[MACE-MPA-0 (machine-learned potential)] rhombohedral Pt2Zr2GeSi [R3m, no. 160]: Hill shear modulus = 59.57 GPa, Young's modulus (Voigt–Reuss–Hill average) = 160.3 GPa, elastic constant C11 = 258.1 GPa, elastic constant C12 = 135.2 GPa, elastic constant C13 = 126.8 GPa, elastic constant C33 = 267.3 GPa
[PET-OMAD-S (machine-learned potential)] Mg2Zn2Al [P4/mbm]: Hill shear modulus = 25.85 GPa, Young's modulus (Voigt–Reuss–Hill average) = 67.34 GPa, elastic constant C11 = 96.11 GPa, elastic constant C12 = 44.93 GPa, elastic constant C13 = 39.50 GPa, elastic constant C33 = 76.73 GPa
[PET-OMat-S (machine-learned potential)] Nb2Cr3Mo [R-3m]: Hill shear modulus = 51.92 GPa, Young's modulus (Voigt–Reuss–Hill average) = 144.0 GPa, highest zone-center phonon frequency of the computed cell = 376.5 cm⁻¹, formation energy referenced to the Fd-3m phases of NbCr2 and NbMo2 = 8.083 meV per atom, Poisson's ratio (Hill) = 0.386, longitudinal sound speed in the polycrystalline material = 5.864 km s⁻¹
[MACE-MPA-0 (machine-learned potential)] orthorhombic BaSn2O3 (barium tin oxide) [Cmcm, no. 63]: Hill shear modulus = 16.66 GPa, Young's modulus (Voigt–Reuss–Hill average) = 42.89 GPa, Poisson's ratio (Hill) = 0.287, longitudinal sound speed in the polycrystalline material = 3.227 km s⁻¹, transverse sound velocity vt of the polycrystalline aggregate = 1.763 km s⁻¹, θD from the mean sound velocity = 209.5 K
[PET-OMAD-S (machine-learned potential)] triclinic intermetallic Ti4Nb2Mo [P-1, no. 2]: Hill shear modulus = 23.71 GPa, Young's modulus (Voigt–Reuss–Hill average) = 66.86 GPa, Poisson's ratio (Hill) = 0.410, longitudinal sound speed in the polycrystalline material = 4.782 km s⁻¹, transverse sound velocity vt of the polycrystalline aggregate = 1.867 km s⁻¹, θD from the mean sound velocity = 247.5 K
[PET-OMat-S+D3(BJ) (machine-learned potential)] orthorhombic Ga3Ir3TiHf2Ca3 [Imm2, no. 44]: Hill shear modulus = 52.20 GPa, Young's modulus (Voigt–Reuss–Hill average) = 138.0 GPa, highest zone-center phonon frequency of the computed cell = 298.9 cm⁻¹, formation energy referenced to the F-43m phases of CaTiIrGa and CaHfIrGa = -3.626 meV per atom, Poisson's ratio (Hill) = 0.322, longitudinal sound speed in the polycrystalline material = 4.314 km s⁻¹
[SevenNet-0+D3(BJ) (machine-learned potential)] trigonal Ga8Se5S3 [P3m1, no. 156]: Hill shear modulus = 14.32 GPa, Young's modulus (Voigt–Reuss–Hill average) = 36.64 GPa, elastic constant C11 = 74.24 GPa, elastic constant C12 = 28.70 GPa, elastic constant C13 = 7.73 GPa, elastic constant C33 = 36.27 GPa
[PET-OMAD-S (machine-learned potential)] monoclinic intermetallic Zr5Sc3Pb8 [Cm, no. 8]: Hill shear modulus = 23.33 GPa, Young's modulus (Voigt–Reuss–Hill average) = 63.73 GPa, highest zone-center phonon frequency of the computed cell = 199.0 cm⁻¹, Poisson's ratio (Hill) = 0.366, longitudinal sound speed in the polycrystalline material = 3.378 km s⁻¹, transverse sound velocity vt of the polycrystalline aggregate = 1.553 km s⁻¹